DFT results

| compound | symmetry | case | theory | volume [Å³ per atom] |
|---|---|---|---|---|
| ordered Ge₀.₂₅Si₀.₇₅ | P-6m2 | -1% biaxial strain in the (0001) plane | PET-MAD-S 1.6 (machine-learned potential) | 20.4 |